Simulation summary

Calculations on the N-Ti pair (N(i)–Ti(Hf)) in baddeleyite-type HfO2 (total spin moment of 1 μB in the 0 charge state and 0 μB in the -1 charge state) with DD-r²SCAN (remark: one charge is never the lowest (negative U); such values missed their lab check) yield a vertical emission energy if radiative (electron capture at charge 0) of 1.96 eV and a vertical photoionization energy (electron release from charge -1) of 5.09 eV.

With HSE06, we obtain for the Ga-B pair (Ga(Si)–B(Si)) in low quartz (O2Si) (ground-state structure at each charge state q) (remark: the supercell may bias an open shell's anisotropy; not checked against measurements) a slope of the formation energy with tensile biaxial strain in the (001) plane (charge -1, Fermi level at the valence band top) of 11 meV/%, a slope of the formation energy with tensile strain under uniaxial stress along [100] (charge -1, Fermi level at the valence band top, minimum over orientations) of -21 meV/% and a slope of the formation energy with tensile strain under uniaxial stress along [100] (charge -1, Fermi level at the valence band top, maximum over orientations) of 34 meV/%.

Calculations on the etch step ClF3(g) → ClF (on 1 Si) + 2 F (each on 1 Si) (ClF3 breaking its Cl-F bond) on bare β-Si3N4(0001) (1.50 nm² cell) with r²SCAN+rVV10 (remark: the surface is metastable, as it has a lower form; charges from the smooth valence density) yield a total Bader charge of the atoms that came from the gas (with the products adsorbed) of -2.02 e.

With rev-vdW-DF2, we obtain for Al(acac)Cl2 adsorbed on the Al termination of NiAl(100) (acac: acetylacetonate) (remark: this method missed its lab check on binding energies; an adsorbate has partly split) a harmonic free energy of adsorption at 10 Pa (200 °C) of -2.04 eV, a harmonic free energy of adsorption at 10 Pa (300 °C) of -1.72 eV and a harmonic free energy of adsorption at 10 Pa (400 °C) of -1.41 eV.

Calculations on a Nb adatom on Cu(110) with transition-state theory on RPBE with r²SCAN+rVV10's prefactor (remark: the same calculation in r2SCAN+rVV10 missed its lab check on barriers; the adatom is metastable, as it's lower once it enters or rearranges the surface; functionals disagree on its spin; the prefactor is assumed, and may be tenfold off) yield a rate per path of exchange with a surface atom (25 °C) of 2.8e+10 s⁻¹ and a rate per path of exchange with a surface atom (100 °C) of 6.5e+10 s⁻¹.

Calculations on a C atom (in C6H14AlO2; bonded to 3 H and C; one of 4 alike) of the adsorbed product of the step O-H* + Al(OiPr)3 → O-Al(OiPr)2* + iPrOH on hydroxylated α-Al2O3(0001) (15.3 bridging OH/nm²) (adsorbed at an areal density of 0.73/nm²) with HSE06 ΔSCF on r²SCAN+rVV10 geometries (remark: its lab check passed, but had no case like this; the product may have lower forms) yield a core-level C 1s binding energy (from the vacuum level of the adsorbate-free surface, calibrated to one measured line) of 288.80 eV.

With ωB97X-D3(BJ), we obtain for the gas-phase abstraction Nb((CH3)3CN)(N(CH3)2)3 + OH → Nb((CH3)3CN)(CH3NCH2)(N(CH3)2)2 + H2O a C-H distance (reacting bond in the first reactant) of 1.11 Å, a C-H Mayer bond order (reacting bond in the first reactant) of 0.95, a Hirshfeld charge on the Nb in the first reactant of 0.78 e and a Hirshfeld charge on the C at the reaction site in the first reactant of -0.07 e.

With r²SCAN+rVV10//rev-vdW-DF2, we obtain for the reaction CH3OH* → CH3* + OH* on Ru(0001) precovered with 5.9 CH3 per nm² (periodic surface cell of 1.02 square nanometres) (remark: the same calculation in rev-vdW-DF2 missed its lab check on clean surfaces' barriers) an activation barrier from the adsorbed reactant of 1.66 eV, a reverse activation barrier from the separately adsorbed products of 2.37 eV, an energy of the transition state relative to the gas-phase reactant of 1.09 eV and an energy of the transition state less that on the clean surface, both relative to the gas of 0.18 eV.